Formula & System & Method & Remark & Result \\
\hline
gaseous GaMe3(NHMe2) & name: (dimethylamine)trimethylgallium & ωB97X-D3(BJ) & - & zero-point energy 5.539 eV \\
gaseous GaMe2(SH) & name: dimethyl(sulfanyl)gallium & ωB97X-D3(BJ) & - & zero-point energy 2.221 eV \\
gaseous GeF2⁺ & doublet, cation of: difluorogermylene & ωB97X-D3(BJ) & - & zero-point energy 0.110 eV \\
gaseous SnHI⁻ & doublet, anion of: hydridoiodotin & ωB97X-D3(BJ) & - & zero-point energy 0.143 eV \\
gaseous AlCl2(NiPr2) & name: dichloro(diisopropylamido)aluminium & ωB97X-D3(BJ) & - & zero-point energy 5.455 eV \\
gaseous AlBr2I⁻ & doublet, anion of: dibromoiodoaluminium & ωB97X-D3(BJ) & - & zero-point energy 0.078 eV \\
gaseous TiHF⁺ & doublet, cation of: fluorohydridotitanium & ωB97X-D3(BJ) & - & zero-point energy 0.198 eV \\
gaseous AsFBr⁻ & singlet, anion of: bromofluoroarsenic & ωB97X-D3(BJ) & a ground state's spin is unsure & zero-point energy 0.061 eV \\
gaseous GeH2(NH2)⁻ & singlet, anion of: amidodihydridogermanium & ωB97X-D3(BJ) & - & zero-point energy 1.036 eV; lowest harmonic wavenumber 232 cm-1; highest harmonic wavenumber 3593 cm-1 \\
gaseous BiOF⁺ & doublet, cation of: fluorooxobismuth & ωB97X-D3(BJ) & - & zero-point energy 0.093 eV \\
gaseous Fe(O2CH)⁺ & quintet, cation of: (formato)iron & ωB97X-D3(BJ) & - & zero-point energy 0.644 eV; lowest harmonic wavenumber 304 cm-1; highest harmonic wavenumber 3169 cm-1 \\
gaseous [(ZnCl2)2]⁻ & doublet, rearranged, anion of: zinc dichloride dimer & ωB97X-D3(BJ) & - & zero-point energy 0.139 eV; lowest harmonic wavenumber 70 cm-1; highest harmonic wavenumber 377 cm-1 \\